Calculated properties

formula, case, functional, remark, mean effective coordination number of Nb, mean bond length of Nb [Å], mean Bader charge of Nb [e], mean number of cations bound to N, mean bond length of N [Å], mean Bader charge of N [e]
"freestanding HfO₂ membrane with (100) faces and 6 cation layers, derived from the polar oIII polymorph (Pca2_1)", "polar axis c, 1×2 cell, bare, doped with 1 Nb for Hf and 1 N for O per 51 Å² cell, dopants in the middle layers", r2SCAN+rVV10, not checked against measurements; the doped film is only metastable, 5.4, 2.011, 2.73, 4, 2.160, -1.55